Task: estimate the LAK on r2SCAN geometries result for a Zn atom (bonded to 4 O; 3.81 Å from the defect) at an O vacancy (charge +2; the missing O was bonded to 3 In; nearest metals In at 2.3 Å, In at 2.5 Å, In at 3.0 Å, In at 3.6 Å and In at 3.7 Å) in amorphous In-Zn oxide (In:Zn = 5:1) (remark: such values missed their lab check; a learned potential made the glass; includes a lasting rearrangement of the glass).
Answer: quadrupole coupling C_Q of ⁶⁷Zn -26.3 MHz

Task: estimate the ωB97X-D3(BJ) result for the TS of the protolysis Ti(CH3O)2Cl2(g) + CH3OH(g) → Ti(CH3O)3Cl(g) + HCl(g) (singlet path).
Answer: H-Cl distance (forming bond) 1.53 Å and H-Cl Mayer bond order (forming bond) 0.56

Q: What does r2SCAN+rVV10//rev-vdW-DF2 give for SiCl2OH* → SiCl2* + OH* on Si-terminated Mo5Si3(110) (remark: the same calculation in rev-vdW-DF2 missed its lab check)?
A: The activation barrier from the adsorbed reactant is 0.63 eV.

Task: estimate the r2SCAN on HSE06 geometries result for a pair made of Zn on the Ga site and Mg on the Ga site in gallium nitride (charge 0, spin 1, about Cs symmetry, nucleus: Zn with 4 N at 1.97 to 2.08 Å, part of the defect, 2.08 Å from the atom with the most spin) (remark: probably depends on the cell's size; the isotropic part lacks core polarization).
Answer: isotropic ⁶⁷Zn hyperfine coupling a -25.9 MHz and axial ⁶⁷Zn hyperfine coupling b (A∥ = a + 2b) 1.97 MHz

Q: What does r2SCAN on r2SCAN+rVV10 geometries give for a surface W atom (bonded to 10 W, and to Cl and Al of the adsorbate; 0.1 Å above the adsorbate-free surface's top heavy atom) beside the adsorbed product of the step AlCl3 → AlCl2* + Cl* on clean W(110) (coverage 0.88 per nm²) (remark: the product may have lower forms)?
A: The Bader charge of W (ground state) is 0.20 e and the Bader charge of W (with the core hole, counting its charge) is -0.41 e.

Task: estimate the DD-PBE0 result for substitutional Cl at the O site in amorphous InGaZnO4 quenched at 270 K/ps (at an O site originally bonded to Zn at 1.87 Å, Zn at 1.98 Å, In at 2.08 Å, In at 2.22 Å) (remark: a learned potential made the glass; not checked against measurements; one site in one model; includes a lasting rearrangement of the glass).
Answer: reaction energy of filling the O vacancy (negative if favourable) (from ½Cl2, charge 0 when empty and +1 when filled, Fermi level at the conduction band minimum) -2.44 eV and reaction energy of filling the O vacancy (negative if favourable) (from ½Cl2, charge +2 when empty and +1 when filled, Fermi level at the conduction band minimum) -4.00 eV

Q: What does DD-PBE0 on HSE06 geometries give for Rh on the Ti site in antiferrodistortive strontium titanate (charge +1, spin 1, about C1 symmetry, nucleus: Sr with 12 O at 2.66 to 2.86 Å, 3.38 Å from the atom with the most spin) (remark: some of the distortion may be the host's own; the isotropic part lacks core polarization)?
A: The isotropic ⁸⁷Sr hyperfine coupling a is -0.98 MHz and the axial ⁸⁷Sr hyperfine coupling b (A∥ = a + 2b) is -0.26 MHz.

Task: estimate the r2SCAN on r2SCAN+rVV10 geometries result for an S atom (bonded to H and C, and to 2 Cu of the surface) of intact adsorbed EtSH on clean Cu(100) (coverage 0.99 per nm²).
Answer: Bader charge of S (ground state) -0.06 e, Bader charge of S (with the core hole, counting its charge) -0.20 e and adsorbate's gain of Bader electrons with the core hole (which overstates the charge transfer) 0.72

Q: What does r2SCAN+rVV10 give for one triplet O2 molecule in x = 1.75 composition of a-SiOₓ modeled by Si40O70 (at one cell's bottleneck, in a ring of 7 Si and 6 O atoms, centred 2.34 Å from the nearest atom of the undisturbed glass, closest contact O to O 2.63 Å) (remark: not checked against measurements; the glass is a bond-switching model; the search can miss sites where the gas takes an electron or reacts)?
A: The barrier to permeation (highest point of the easiest path through the glass, relative to the free gas) is 0.20 eV, the barrier to diffusion (highest point of the easiest path through the glass, relative to the lowest site) is 0.51 eV and the zero-point correction to the barrier to permeation is 0.04 eV.

Q: What does r2SCAN+rVV10 give for the reaction Al-O + HCl → Al-Cl + H-O of one molecule with one Al-O bond in Zr2Al2O7 in non-crystalline form (at one 1.85 Å bond picked for a low transition state, with the attacked Al bonded to 5 O, and the leaving O to 1 Al and 3 Zr at angles of 91°, 101° and 110° to the bond) (remark: this method missed its lab check on reaction energies; a learned potential made the glass; other bonds change too; the search is unsure in glasses with a metal; the molecule falls apart with no barrier; the attacked bond doesn't fully break)?
A: The reaction energy (from the free gas and the empty glass, negative if favourable) is 0.34 eV.

Task: estimate the rev-vdW-DF2 result for atomic I adsorbed on Al-terminated θ-CuAl2(001) precovered with 6.8 I per nm² (1.46 nm² cell) (remark: the surface itself rearranges).
Answer: net Bader charge on the adsorbate -0.66 e, work function change on adsorption -0.04 eV and highest harmonic wavenumber of the adsorbate 118 cm-1

Q: What does RPBE on r2SCAN+rVV10 geometries give for a short-circuited capacitor of (001)-oriented monoclinic HfO2 (space group P21/c) with (0001)-oriented ruthenium electrodes (8 cation planes thick, clamped to the polar phase's lattice, twofold axis a along the polar phase's long axis, hcp Ru strained to fit the film, abrupt single-domain model) (remark: the same calculation in HSE06 missed its lab check; the electrode is strained by up to 6.4%)?
A: The electron barrier (mean of both interfaces) is 1.33 eV and the hole barrier (mean of both interfaces) is 2.91 eV.

Q: What does r2SCAN+rVV10 give for a C atom (bonded to H and 2 C, and to Si of the surface) of intact adsorbed RuCp2 on bare NiSi(010), in the setting Pnma, whose b is the shortest axis (coverage 0.89 per nm²) (remark: the thin slab distorts; the surface is metastable, as it has a lower form; partly dissociated, with a bond stretched by over 18%)?
A: The bond length C-H is 1.09 Å, the shortest bond length C-C is 1.46 Å, the longest bond length C-C is 1.50 Å, the bond length C-Si (to the surface) is 1.99 Å and the height above the adsorbate-free surface's top heavy atom is 1.9 Å.

Task: estimate the HSE06-D3(BJ) on r2SCAN+rVV10 geometries result for monolayer MgCl2 on monolayer SnS2 in antiparallel AbC BaC stacking (sites lettered from the bottom, anions in capitals, strained to a common lattice) (remark: not checked against measurements).
Answer: electrostatic potential step (vacuum above minus below) 78.7 mV

Q: What does PBE0-D3(BJ)//ωB97X-D3(BJ) give for the oxidative addition Rh(CH2CHCH2)(CO)2(g) + Cl2(g) → Rh(CH2CHCH2)Cl2(CO)2(g) (remark: the same calculation in ωB97M-V missed its lab check on transition metals' reaction enthalpies)?
A: The reaction enthalpy at 298 K is -198.6 kJ/mol.

Q: What does PBEsol on HSE06 geometries give for a pair made of an interstitial H atom and N on the O site in magnesium oxide (charge +1, spin 1/2, about Cs symmetry, nucleus: O with 6 Mg at 2.10 to 2.12 Å, 2.96 Å from the atom with the most spin, mean of 2 alike)?
A: The isotropic ¹⁷O hyperfine coupling a is -0.41 MHz, the axial ¹⁷O hyperfine coupling b (A∥ = a + 2b) is -3.32 MHz, the quadrupole coupling eQVzz/h of ¹⁷O is 0.36 MHz and the net spin on the atom (in its Voronoi cell) is 0.020 electrons.

Task: estimate the r2SCAN+rVV10 on rev-vdW-DF2 geometries result for an ordered monolayer of the alcohol C18H38O (R-OH → RO* + ½ H2, R = octadecyl) on bare Ta(110) (remark: not checked against measurements; a small difference, which magnifies errors).
Answer: reaction energy per added molecule (on going from 3.72 to 4.35 per nm², negative if favourable) -3.1 eV and reaction energy per added molecule (on going from 4.35 to 5.21 per nm², negative if favourable) -3.8 eV

Q: What does DD-PBE0 give for interstitial H in amorphous In-Sn-O with an In/Sn atomic ratio of 9/1 (mean over sites) (remark: a learned potential made the glass; not checked against measurements)?
A: The transition level below conduction band (+1/-1, counting only the hydride at -1) is -1.23 eV.

Q: What does PBEsol + harmonic transition-state theory on rescaled r2SCAN geometries and vibrations give for B migration by the interstitial mechanism in ZrN (space group Fm-3m) (at rest B takes a site of N and pushes that atom out) (remark: not checked against measurements; most of the impurity would be trapped at vacancies, so a measured diffusivity would be lower)?
A: The log10 of the diffusivity in m²/s (100 °C) is -38.7, the log10 of the diffusivity in m²/s (400 °C) is -24.2, the log10 of the diffusivity in m²/s (800 °C) is -17.6, the activation energy of diffusion (Arrhenius slope at 400 °C) is 2.39 eV and the log10 of the diffusion prefactor D0 in m²/s (400 °C) is -6.3.

Q: What does HSE06 on r2SCAN geometries give for an O atom (bonded to 2 In and 1 Ga; 4.00 Å from the defect) at an O vacancy (charge 0; the missing O was bonded to 3 Ga; nearest metals Ga at 2.2 Å, Ga at 2.3 Å, Ga at 2.3 Å, Zn at 2.8 Å and Ga at 3.1 Å) in amorphous indium gallium zinc oxide with an atomic ratio of In:Ga:Zn = 1:4:1 (remark: such values missed their lab check; a learned potential made the glass; includes a lasting rearrangement of the glass)?
A: The quadrupole coupling C_Q of ¹⁷O is 5.67 MHz.

Q: What does RPBE//rev-vdW-DF2 give for CH3CH2OH adsorbed on CH2CHCH2-precovered Rh(111) with 3.0 CH2CHCH2 per nm² (1.01 nm² cell) (remark: the same calculation in rev-vdW-DF2 missed its lab check on clean surfaces)?
A: The adsorption energy (negative if bound) is 0.32 eV.

Q: What does rev-vdW-DF2 give for the reaction Ti(N(CH3)2)2Cl2* → Ti(CH3NCH2)(N(CH3)2)Cl2* + H* on Al-terminated Al3Ti(110) precovered with 17.1 Al per nm² (1.4 nm² cell) (remark: this method missed its lab check on clean surfaces' barriers)?
A: The activation barrier from the adsorbed reactant is 1.23 eV and the energy of the transition state relative to the gas-phase reactant is 0.41 eV.

Q: What does HSE06 (partly with r2SCAN force constants) + T-matrix and Boltzmann transport give for Mn on the Si site in zincblende silicon carbide (neutral, 3 unpaired electrons, 1e20 defects/cm³, 300 K, relaxation-time approximation) (remark: the same calculation in r2SCAN missed its lab check; leaves out scattering by the defect's spin or reorientation; rough, as its electronic state depends on the k-points; rough, as a distortion around the defect is nearly unstable)?
A: The phonon frequency (below which 50% of the heat is carried) is 9.6 THz and the phonon mean free path (below which 50% of the heat is carried) is 37 nm.

Task: estimate the r2SCAN ΔSCF result for an O atom (bonded to 1 Hf at 2.06 Å and 3 W at 2.08 to 2.19 Å; 2.9 Å from the defect's centre; 1.3 Å outside the electrode's outer plane) at C on O's site (1.5 Å outside the electrode's outer plane) in a stack of m-HfO2(010) between two W(110) contacts (5.6 extra O/nm²) (remark: atoms' shifts narrowly missed their lab check; one small model of the interface; the oxide's binding energies are probably too high).
Answer: core-level O 1s binding energy (from the Fermi level, calibrated to one measured line) 531.48 eV